formula & space group & functional & result \\
\hline
orthorhombic Mg$_5$Ag$_6$Al & Immm, No. 71 & HSE06 & volume 18.0 Å³ per atom \\
NbPt2Co & P4/mmm & r²SCAN & heat of formation -0.43 eV/atom \\